DFT results

Within DFT-r2SCAN, solute Cd atoms in hexagonal vanadium nitride (P-6m2, #187) (rich limits set by the pure elements or spontaneous vacancies, ignoring other compounds) (remark: this method missed its lab check; a structure wasn't relaxed in its final electronic state; this route is in doubt) is found to have an equilibrium E_a for V-vacancy-assisted diffusion from the ground-state site, V-rich of 6.49 eV, an equilibrium activation energy Q for diffusion via N vacancies in the V-rich limit, measured from its lowest-energy site of 7.18 eV, an equilibrium activation energy Q for diffusion via V vacancies in the N-rich limit, measured from its lowest-energy site of 3.78 eV and a N-rich equilibrium activation enthalpy of diffusion via V_N, with its most stable site as the zero of energy of 15.31 eV.